Crystal  Space group  Method  Transverse sound velocity v_t of the polycrystalline aggregate [km/s]  Debye temperature Θ_D from the average sound velocity [K]
ordered CsAg2Cl2I0.5Br0.5  No. 6  GGA-PBEsol  0.931  98.77
ordered Cd0.5Zn0.5Te0.75Se0.25  No. 42  MACE-MPA-0+D3(BJ) (machine-learned potential)  1.668  179.6
ordered Mg0.25Cd0.25Zn0.5O  No. 121  SevenNet-0 (machine-learned potential)  2.609  368.0
Rb4ClF3  No. 221  GGA-PBEsol  1.849  206.1
Tl3VSe3S  No. 160  MACE-MPA-0 (machine-learned potential)  1.177  127.8
YScTa2O8  P1  MACE-MPA-0 (machine-learned potential)  3.230  472.2
Sc2AlGaN4  Cm  PET-MAD-S 1.6 (machine-learned potential)  5.381  819.0
ordered Ta0.75Nb0.25NO  No. 8  MACE-MPA-0+D3(BJ) (machine-learned potential)  2.810  393.5
ordered Al0.75In0.25P0.25As0.5Sb0.25  No. 38  PET-OMat-S (machine-learned potential)  2.302  280.0
In2AlGaO6  R3  MACE-MPA-0 (machine-learned potential)  3.571  533.4
Ga3As2PO12  No. 5  GGA-PBEsol  2.385  330.3
ordered SrAl0.75In0.25Sn  No. 156  PET-MAD-S 1.6 (machine-learned potential)  2.325  247.8
ordered Mg0.5Zn0.5S0.25Se0.25Te0.5  No. 6  PET-OMat-S (machine-learned potential)  2.122  234.4
L12 AgAu3  -  EAM (force field)  1.366  179.8
CdHg2S3  No. 36  PET-OMat-S+D3(BJ) (machine-learned potential)  1.518  172.8
YCo4Ni  Cmmm  MACE-MPA-0 (machine-learned potential)  2.876  398.8